Calculations on the (100) surface plane of orthorhombic Ta2InSe2S2 [Imm2] (8.5 Å thick film) with PET-OMAD-S (machine-learned potential) yield a surface energy σ of 1.0 J/m2. Calculations on the (110) surface plane of tetragonal V3Cr5 intermetallic [P4/mmm] (10.1 Å thick film) with LDA (remark: doubtful: it includes the strain energy of another functional's geometry) yield a surface energy σ of 3.5 J/m2. Calculations on the (001) surface plane of monoclinic SrN (strontium nitride) [C2/m] (19.9 Å thick film) with SevenNet-0 (machine-learned potential) yield a surface energy σ of 0.3 J/m2. With MACE-MPA-0 (machine-learned potential), we obtain for the (110) surface plane of tetragonal PdAuSn intermetallic [I4mm] (10.0 Å thick film) a surface energy σ of 0.5 J/m2. With r2SCAN, we obtain for the (10-10) surface plane of hexagonal YAlSi (yttrium aluminum silicide) [P-62m] (6.0 Å thick film) a surface energy σ of 1.2 J/m2. Calculations on the (11-20) surface plane of hexagonal ordered Hf0.5Zr0.5N [P-6m2] (4.7 Å thick film) with r2SCAN yield a surface energy σ of 2.6 J/m2. Calculations on the (11-20) surface of Zn5Se3Te2 [R3m] (4.1 Å film) with vdW-DF (remark: doubtful: it includes the strain energy of another functional's geometry) yield a surface energy σ of 0.3 J/m2. With PBEsol, we obtain for the (010) surface plane of monoclinic SrAg2Te2 (strontium silver telluride) [C2/c] (8.8 Å thick film) a surface energy σ of 0.5 J/m2. Calculations on the (010) surface plane of monoclinic Rb2HOCl [P2_1/m] (8.8 Å thick film) with PBEsol yield a surface energy σ of 0.2 J/m2. With r²SCAN+D3(BJ)+SOC, we obtain for the (110) surface plane of monoclinic ordered W0.6Mo0.4Ge0.4Si1.6 [C2/m] (7.8 Å thick film) a surface energy σ of 2.8 J/m2. With PBEsol, we obtain for the (110) surface plane of cubic V2MoFe intermetallic [Fm-3m] (8.3 Å thick film) a surface energy σ of 3.1 J/m2. With HSE06, we obtain for the (100) surface plane of orthorhombic CsCuS (cesium copper sulfide) [Cmcm] (7.9 Å thick film) a surface energy σ of 0.3 J/m2. Calculations on the (111) surface plane of L12 TaRh3 (4.4 Å thick film) with HSE06 (remark: doubtful: it includes the strain energy of another functional's geometry) yield a surface energy σ of 2.5 J/m2. With r²SCAN+D3(BJ)-ATM, we obtain for the (010) surface of Sr2ZnNBi [P21/m] (6.3 Å film) a surface energy σ of 0.9 J/m2. With BLYP, we obtain for the (100) surface plane of tetragonal Zn4O3S [I-42m] (7.2 Å thick film) (remark: doubtful: it includes the strain energy of another functional's geometry) a surface energy σ of 1.5 J/m2. Calculations on the (100) surface of NbW2Mo4 [I4mm] (7.9 Å film) with r2SCAN (remark: doubtful: the cell's symmetry or starting geometry may have kept it from a lower structure) yield a surface energy σ of 3.7 J/m2. With rev-vdW-DF2, we obtain for the (110) surface plane of cubic Sr2PdAg intermetallic [Fm-3m] (7.9 Å thick film) (remark: doubtful: it includes the strain energy of another functional's geometry) a surface energy σ of 0.7 J/m2. With HSE06, we obtain for the (010) surface plane of orthorhombic Ir5Pt intermetallic [Cmmm] (17.3 Å thick film) (remark: doubtful: it includes the strain energy of another functional's geometry) a surface energy σ of 3.7 J/m2. With PBEsol, we obtain for the (11-20) surface plane of rhombohedral LaAu4AgGa2 intermetallic [R-3m] (4.4 Å thick film) a surface energy σ of 0.9 J/m2. With PBEsol, we obtain for the (100) surface plane of tetragonal CoSn4 intermetallic [P4/nbm] (6.2 Å thick film) a surface energy σ of 0.5 J/m2. Calculations on the (110) surface plane of anti-PbCl2-type Cs2S (13.5 Å thick film) with LDA (remark: doubtful: it includes the strain energy of another functional's geometry) yield a surface energy σ of 0.3 J/m2. Calculations on the (11-20) surface of Zr4SnPN2 [P-6m2] (5.0 Å film) with SevenNet-0 (machine-learned potential) yield a surface energy σ of 1.4 J/m2. With r²SCAN+rVV10, we obtain for the (100) surface plane of monoclinic ordered Cd0.6Hg0.4S0.6Se0.4 [C2] (18.8 Å thick film) a surface energy σ of 0.7 J/m2. Calculations on the (100) surface plane of orthorhombic Ag2GeS2Se [Cmc2_1] (17.7 Å thick film) with HSE06 yield a surface energy σ of 0.1 J/m2.